DFT-PBEsol predicts that the band of the antisymmetric deformation of GeH3 bonded to Ge (2 modes per cell) at the reacting site after the step Ge2H6(g) → Ge2H5* + H* (at the two atoms of one dimer (bare Si and bare Ge)) on Si(001)-(2×1) surface terminated with hydrogen except at the reaction site (2.4 nm² cell) (remark: not checked against measurements; the product may have lower forms; rough, from few k-points) has an infrared intensity (per cell, summed over both in-plane directions) of 48 km/mol.